DFT results

| compound | symmetry | system | theory | remark | result |
|---|---|---|---|---|---|
| a (100) superlattice of rutile TiO2 and SnO2 | - | 3 and 1 cation planes in turn, stress-free, space group P2, the ideal rutile cell's axes | PBEsol | the same calculation in r2SCAN+rVV10 missed its lab check; functionals disagree on whether it's polar; the cell is polar, so this may be a frozen ferroelectric's response; undoped rutile TiO2 comes out much too soft | a-axis soft-mode frequency 208 1/cm; polar soft-mode frequency ω$_{SM}$ along b 194 1/cm; ω$_{soft}$ (E ∥ c) 104 1/cm; relative weight of the soft mode in the phonon part of the permittivity (E ∥ a) 0.46; fraction of the b-axis ionic permittivity due to the soft mode 0.78; soft-mode fraction of the ionic dielectric constant along c 0.44 |
| reduced-density amorphous InGaZnO$_4$ (ρ = 4.75 g cm⁻³) | - | Zn atom (bonded to 4 O; 3.23 Å from the defect) at an O vacancy holding one H (charge +1; as H on metal; the missing O was bonded to 1 In and 2 Ga; nearest metals In at 2.0 Å, Ga at 2.7 Å, Ga at 2.9 Å, Zn at 3.2 Å and Zn at 3.3 Å) | HSE06 on r2SCAN geometries | such values missed their lab check; a learned potential made the glass; includes a lasting rearrangement of the glass; the sign means little, as η is near 1 | zinc-67 quadrupolar coupling C_Q -29.2 MHz |
| gas-phase EI fragmentation OsS$_2$ + e⁻ → [OsS]⁺ + S + 2e⁻ | - | - | PBE0-D3(BJ)//ωB97X-D3(BJ) | not checked against measurements; a ground state's spin is unsure | thermodynamic threshold (T = 0 K) 13.12 eV |
| the gas-phase dissociative electron attachment e⁻ + Ni(NH3) → Ni⁻ + NH3 | - | - | B2GP-PLYP-D3(BJ)//ωB97X-D3(BJ) | not checked against measurements; a ground state's spin is unsure | thermodynamic threshold (T = 0 K) -0.33 eV |
| beta-Si3N4 | P63/m | interstitial Si, net spin 1 μB at charge -1 and 0 μB at charge -2 | r2SCAN | such barriers missed their lab check, and real ones can be far lower | classical activation energy for electron capture at charge -1, from the CC diagram 0.01 eV; Marcus electron-capture barrier, q = -1 0.01 eV; Marcus barrier for hole capture in charge state -2 1.47 eV |
| hexagonal TaN | P$\bar{6}$m2, no. 187 | B in an interstitial position, preferred site, B from B$_2$H$_6$ with H$_2$ evolution | PBEsol on rescaled r2SCAN geometries | not checked against measurements | heat of solution without zero-point correction 5.12 eV; ZPE-corrected solution energy (ZPE from r2SCAN) 4.81 eV |
| pristine TiN(100) | - | reaction [C4H9S]* + Mo(MeCp)(CO)2(NO) → [C4H9S]Mo(MeCp)(CO)(NO)* + CO (Mo(MeCp)(CO)2(NO) = dicarbonyl(methylcyclopentadienyl)(nitrosyl)molybdenum) at a full inhibitor layer of butanethiol (bound by BuSH → C4H9S* + ½ H2; 5.6 per nm²), supercell area 1.78 nm², p$_{gas}$ = 10 Pa | transition-state theory on r2SCAN+rVV10 | not checked against measurements; from a constrained structure, not a true saddle; the final products' energy is unknown; the reference layer relaxed to a lower form; with estimated vibrations | log₁₀ of the net reaction rate per surface site (s⁻¹) at 150 °C, side reactions ignored -48.6; log₁₀ of the net reaction rate per surface site (s⁻¹) at 250 °C, side reactions ignored -40.0; log₁₀ of the net reaction rate per surface site (s⁻¹) at 350 °C, side reactions ignored -34.1 |
| migration of the O atom deeper into Ta at its (110) surface | - | 1.6 O atoms/nm², from the lowest-energy site within 2.15 Å below the surface to the lowest-energy site at a depth of 2.15–4.3 Å | rev-vdW-DF2 | - | ZPE-uncorrected overall barrier 0.84 eV; change in the energy barrier on including zero-point energy -0.01 eV; pre-exponential factor at 300 °C 5.2e+12 s⁻¹ |